Calculated properties

At the PBE level, AlN (space group F-43m) shows a top Γ-point phonon frequency ν_max with the long-range dipole-dipole (LO-TO) correction of 869 cm⁻¹ and a longitudinal optical phonon frequency at the Γ point of 869 cm⁻¹. Experiment gives it a zone-centre LO phonon of 897 cm⁻¹ (zincblende). At the vdW-DF-cx level, AlTa4C3 MAX phase (remark: the same as without the splitting, since it is a metal in vdW-DF-cx) shows a top Γ-point phonon frequency ν_max with the long-range dipole-dipole (LO-TO) correction of 688 cm⁻¹. At the PBEsol level, xenotime YPO4 shows a top Γ-point phonon frequency ν_max with the long-range dipole-dipole (LO-TO) correction of 1159 cm⁻¹. At the optB88-vdW level, hcp Mg (remark: the same as without the splitting, since it has no polar mode) shows a top Γ-point phonon frequency ν_max with the long-range dipole-dipole (LO-TO) correction of 237 cm⁻¹. According to r²SCAN+D3, Pd2EuSi2 (space group I4/mmm) (remark: the same as without the splitting, since it is a metal in r²SCAN+D3) has a top Γ-point phonon frequency ν_max with the long-range dipole-dipole (LO-TO) correction of 374 cm⁻¹. According to rVV10, alpha-Li2IrO3 (space group C2/m) (remark: the same as without the splitting, since it is a metal in rVV10) has a top Γ-point phonon frequency ν_max with the long-range dipole-dipole (LO-TO) correction of 575 cm⁻¹. At the PBE level, MnCoNiLi3O6 (space group C2) shows a top Γ-point phonon frequency ν_max with the long-range dipole-dipole (LO-TO) correction of 610 cm⁻¹. At the PBE+D3 level, CrSc3O6 (space group R-3) shows a top Γ-point phonon frequency ν_max with the long-range dipole-dipole (LO-TO) correction of 710 cm⁻¹.